near-interface V_O, SiO2 on Si-strained Si0.75Ge0.25(001) (0.2 Å into the Si0.75Ge0.25 from interface 2, at a site bonded to 2 Si, Fermi level at the VBM of Si0.75Ge0.25, against O2 molecules) was studied in HSE (remark: one site in one model; a charge may be bound only by the small cell; not checked against measurements), where its formation energy, charge state +1 equals 6.29 eV.